First-principles data

crystal	space group	case	functional	remark	result
Co2Pt	I41/amd	(001) surface, 11.0 Å film	r2SCAN	-	density of states within about 0.2 eV of the Fermi level 0.835 states/eV per atom; largest spin moment on one atom 2.127 μB
weberite-type Na$_{2}$Te$_{2}$O$_{7}$	-	silver on the sodium site (site 1 of 2), on 1 of 8 sublattice sites	optB88-vdW	doubtful: it includes the strain energy of another functional's geometry	substitution energy 3.37 eV